First-principles data

Within MACE-MPA-0 (machine-learned potential), trigonal Bi2 O6 Sr1 (space group No. 162) (+1.5% uniaxial strain along [0001]) (remark: without LO-TO splitting) is found to have a highest zone-center phonon of 577 cm⁻¹.